DFT results

Cd₂AgGaTe₄ (space group I-42m, tetragonal) by DFT-PBEsol => volume 32.0 Å³ per atom
LuNi₂Si₂ (space group I4/mmm, tetragonal), -2% uniaxial strain along [100] by hybrid DFT (HSE06) => volume 14.2 Å³ per atom
TaSi (space group I4₁md, tetragonal) by DFT-PBEsol => volume 16.6 Å³ per atom
ordered In₀.₅Ga₀.₅As₀.₇₅Sb₀.₂₅ (space group P3m1, trigonal) by GFN1-xTB (tight binding) => volume 26.6 Å³ per atom
Ba₂Mg₂As₂O (space group I4/mmm, tetragonal) by SOGGA => volume 22.9 Å³ per atom
Ta₃MoN₂ (space group P3m1, trigonal) by DFT (r2SCAN) => volume 13.1 Å³ per atom
Al₄ZrSiO₁₀ (space group Amm2, orthorhombic) by MACE-MPA-0+D3(BJ) (machine-learned potential) => volume 10.3 Å³ per atom
BiTlF₆ (space group R-3, rhombohedral) by hybrid DFT (HSE06) => volume 21.0 Å³ per atom
ordered Zr₀.₅Hf₀.₅NbN₂ (space group P3m1, trigonal) by TPSS => volume 11.4 Å³ per atom
CuGeAsTe (space group R3m, rhombohedral) by SevenNet-0 (machine-learned potential) => volume 25.3 Å³ per atom
Li₄ZnN₂ (space group R-3m, rhombohedral) by DFT-PBEsol => volume 10.1 Å³ per atom
ZrCu₂Ga (space group Fm-3m, cubic) by DFT (r2SCAN) => volume 14.8 Å³ per atom